formula	symmetry	functional	density [g/cm³]	energy above competing phases [meV/atom]	cohesive energy [eV/atom]	states at Fermi level [per eV per atom]
Ba4NiPtAu2	#25	DFT-r2SCAN	7.84	99	3.73	0.63